First-principles data

dissociative electron ionisation of an isolated Ta(O)H2 molecule giving neutral Ta(O)H, H⁺ and 2 outgoing electrons | r2SCAN-D4//ωB97X-D3(BJ) (remark: not checked against measurements; a ground state's spin is unsure) | thermochemical threshold energy at 0 K 16.83 eV
Si-Si cleavage reaction between F⁻(aq) and the Si(OH)F2-SiH3 cluster model of silicon, explicit solvation by 3 further H2O, 1 mol dm⁻³ etchant, by an associative mechanism | ωB97M-V/SMD//B3LYP-D4 (remark: this method missed its lab check) | electronic energy of the reactant complex relative to the separated reactants -44.4 kJ/mol | electronic energy of the first transition state relative to the separated reactants (Si-F forms) -54.3 kJ/mol | electronic energy of the first intermediate relative to the separated reactants (adduct) -86.5 kJ/mol | electronic energy of the second transition state relative to the separated reactants (Si-Si breaks) -6.1 kJ/mol | electronic energy of the second intermediate relative to the separated reactants (with the bond broken and a new group on the center) -15.8 kJ/mol | electronic energy of the third transition state relative to the separated reactants (2 H transfers) -7.6 kJ/mol
RuAl (ruthenium aluminide) [Pm-3m, cubic], tensile axis ∥ [111], all other σij = 0 | r²SCAN (remark: run without spin, though a magnetic state lies lower at the highest stress; past the first instability in r2SCAN) | stiffness of the softest long-wavelength acoustic wave (at 15% tensile strain) 24.8 GPa
fluorine-passivated β-Ga2O3(010) with 11.6 fluorine atoms per nm², ligand transfer F* + SiCl4 → Cl* + SiFCl3, which hands Cl to a top Ga atom (originally bonded to 3 F and 2 O), 1.37 nm² slab cell | transition-state theory on ωB97M-V//r2SCAN+rVV10 (remark: r2SCAN+rVV10 missed its lab check on barriers; the surface is metastable, as it has a lower form) | log10 of the rate of crossing the barrier in s⁻¹ (from the gas at 1 Torr, per free site, 150 °C) 3.6 | log10 of the rate of crossing the barrier in s⁻¹ (from the gas at 1 Torr, per free site, 250 °C) 3.0 | log10 of the rate of crossing the barrier in s⁻¹ (from the gas at 1 Torr, per free site, 350 °C) 2.6 | log10 of the rate constant of crossing the barrier in s⁻¹ (from the adsorbed state, 150 °C) 8.2 | log10 of the rate constant of crossing the barrier in s⁻¹ (from the adsorbed state, 250 °C) 9.1 | log10 of the rate constant of crossing the barrier in s⁻¹ (from the adsorbed state, 350 °C) 9.7
Si3N4 (silicon nitride) [P6_3/m, hexagonal], (0001) surface plane, β-Si3N4-type structure, 17.4 Å slab, relaxed in the 1×1 cell, cut between atomic planes 1.45 Å apart, with Si and N outermost on both sides, on one of the slab's two faces, for the outermost N atom | r²SCAN (remark: may depend on the slab's thickness) | outward displacement from the bulk site 0.49 Å | lateral displacement from the bulk site 0.83 Å | Bader charge -2.16 e | shortest N-Si distance 1.622 Å
non-crystalline Al2O3 carrying 7.2 OH per nm² of surface, surface Al atom (bonded to 5 O, and to N of the adsorbate; 2.0 Å below the adsorbate-free surface's top heavy atom) beside intact adsorbed N2H4, 0.90 nm⁻² coverage | PBEsol ΔSCF on r2SCAN+rVV10 geometries (remark: one small patch, and a learned potential made the glass; the surface is metastable, as it has a lower form; its calibration, in a metal, may not carry over) | core-level Al 2p3/2 binding energy (from the vacuum level of the adsorbate-free surface, calibrated to one measured line) 79.55 eV
Ni2Si (dinickel silicide) [Pnma, orthorhombic], off-center C_Ni, Ni (4c), 1NN: Si, 2.29 Å | PBEsol + defect scattering theory (remark: not checked against measurements) | residual resistivity in the dilute limit (averaged over directions) 33.7 μΩ cm per at.%
zinc-blende GeSi [F-43m, cubic], gallium-for-germanium substitution | r²SCAN | Bader charge of the Ga atom (defect charge -1) 0.18 e
reaction Al(Me-amd)* → Al* + Me-amd* on Ru(0001), Me-amd: N,N'-dimethylacetamidinate | harmonic transition-state theory on rev-vdW-DF2 (remark: this method missed its lab check on barriers) | log10 of the forward rate constant in s⁻¹ (200 °C) 6.9 | log10 of the forward rate constant in s⁻¹ (300 °C) 8.1 | log10 of the forward rate constant in s⁻¹ (400 °C) 9.0 | log10 of the backward rate constant in s⁻¹ (300 °C, per site at unit coverages) 8.6
outward diffusion of B at the Al/Ni-terminated NiAl(110) surface, 1.4 B atoms/nm², from its most stable site 2.15 to 4.3 Å deep to that up to 2.15 Å deep | r2SCAN+rVV10 on rescaled rev-vdW-DF2 geometries (remark: not checked against measurements; a whole plane shifted sideways, so it may depend on the slab's size) | overall barrier (without zero-point energy) 0.05 eV
ABC-type thermal ALD of Mo on Mo(110) (A = MoCl5, B = NH3, C = H2), doses: 10 Pa for 2 s then 100 Pa for 10 s then 100 Pa for 10 s, with 5 s purges | a mean-field microkinetic model on rev-vdW-DF2 (worse than guessing on published processes) (remark: this model missed its lab check; no growth of Mo, with solid MoN favoured; that may be false, as this functional puts deposition too far uphill) | net Mo growth per cycle (300 °C) 0.00 atoms/nm²
an isolated pair of neutral Si and Sc atoms, lowest electronic state found, relative to the separate atoms | scalar-relativistic CCSD(T) (remark: not checked against measurements) | interaction energy (1.6 Å apart) 5.051 eV | interaction energy (1.8 Å apart) 1.312 eV | interaction energy (2 Å apart) -0.399 eV | interaction energy (2.2 Å apart) -1.289 eV
reaction [Y(H2O)8]³⁺ + Cl⁻ ⇌ [YCl(H2O)7]²⁺ + H2O in aqueous solution | ωB97M-V/C-PCM//B3LYP-D4 with no outer waters (remark: the same calculation in ωB97M-V/SMD missed its lab check) | log10 of the binding constant at 25 °C 7.0
gaseous Zr(NHMe)4, name: tetrakis(methylamido)zirconium | PBE0-D3(BJ)//ωB97X-D3(BJ) (remark: not checked against measurements) | vertical ionization energy 7.56 eV | adiabatic ionization energy 7.02 eV
diamond cubic Si [Fd-3m], B on Si's site next to a vacancy of Si, in its lowest form at each charge | HSE (remark: it may have changed its form; a charge isn't stable at this strain) | change in formation energy at -2% biaxial strain in the (001) plane in the most favourable orientation (charge +1, Fermi level at the valence band top) -380 meV
a-InGaZnO (In:Ga:Zn = 4:2:3), In atom (neighbours O at 2.01, 2.08 and 2.08 Å; H at 1.83 Å; nearest metal Ga at 3.17 Å; 1.83 Å from the defect) at an O vacancy holding one H (charge -1; as H on metal; the missing O was bonded to 2 In and 2 Zn; nearest metals In at 2.1 Å, Zn at 2.2 Å, Zn at 2.3 Å, In at 2.4 Å and In at 2.8 Å) | HSE06 on r2SCAN geometries (remark: such values missed their lab check, which had only other elements; a learned potential made the glass; it may ionize in a larger cell; metals trap two of the electrons, and in HSE06 such forms are almost never as stable as charge +1; the sign means little, as η is near 1) | quadrupole coupling C_Q of ¹¹⁵In -157 MHz | field-gradient asymmetry η 0.90
In_i in amorphous Al3O3N, +3 charge state, Fermi level at the middle of the gap, averaged over supercells using the most stable site in each | r2SCAN+rVV10 on r2SCAN geometries (remark: not checked against measurements; a learned potential made the glass) | solution energy (against bulk In) 1.98 eV | solution energy (against a free In atom) -0.67 eV
hydroxylated m-HfO2(-111) with 2.3 terminal and 2.3 bridging OH groups per nm², loss peak (mostly the O-H stretch of OH bonded to Hf) in the infrared difference spectrum (after less before, reacting groups only, field normal to the surface, 20 cm-1 line width) of the step O-H* + HfBr4 → O-HfBr3* + HBr, 1.3 nm² per periodic cell | r2SCAN+rVV10 (remark: such values missed their lab check in r2SCAN+rVV10; the product may have lower forms) | harmonic wavenumber 3809 cm-1
HfO2 (polar orthorhombic, No. 29) doped with Lu and Ta on 6.25% and 6.25% of the cation sites respectively, 0 GPa, Hf28Lu2Ta2O64 quasirandom supercell, single configuration | HSE | mean static permittivity (at fixed strain) 21.3 | static permittivity along the long axis a (at fixed strain) 18.8 | static permittivity along b (at fixed strain) 23.3 | static permittivity along the polar axis c (at fixed strain) 21.8
model native oxide of Cu: Cu2O(100), bridging OH coverage 5.6 per nm², reaction O-H* + Ru(chd)(CO)3 → O-Ru(CO)3(chd·H)* (Ru(chd)(CO)3 = tricarbonyl(1,3-cyclohexadiene)ruthenium), in-plane cell area 1.43 nm² | r2SCAN+rVV10 (remark: not checked against measurements) | reaction energy (from the separated reactants to the adsorbed products) -0.32 eV
CH3CH(CH3)O* → CH3CHCH3* + O* on the Al-terminated Al3Ti(110) surface | RPBE//rev-vdW-DF2 (remark: not checked against measurements) | reaction energy (each species adsorbed separately) -0.55 eV
hydroxylated α-cristobalite SiO2(101) with 4.9 single silanols per nm², reaction O-SiH2(NEt2)* + O → O-SiH(NEt2)* + OH (hydrogen abstraction by a radical; following O-H* + SiH2(NEt2)2 → O-SiH2(NEt2)* + HNEt2; the grafted Si is bonded to one O of the surface), in-plane supercell area 1.63 nm² | r2SCAN+rVV10 (remark: the saddle may be that of another motion) | zero-point correction to the activation barrier (from the adsorbed state) -0.01 eV | zero-point correction to the transition-state energy (relative to the separated reactants) 0.00 eV
α-arsenic tritelluride, silicon interstitial defect | r2SCAN+rVV10 (remark: the guest may have taken a host atom's site) | distance from the Si atom to its nearest neighbour, As (charge 0) 2.38 Å
complex of one oxygen vacancy and 2 hydrogen atoms near the a-Al2O3/a-InGaZnO4 interface, 2.0 Å into the a-Al2O3 from interface 1 | TASK (remark: one site in one model; shallow levels aren't counted; the passivant doesn't stay bonded at the defect; includes a wider rearrangement of the stack; its depth differs with its charge) | stable charge with the Fermi level at the VBM of amorphous InGaZnO4 4 e | stable charge with the Fermi level at the CBM of amorphous InGaZnO4 2 e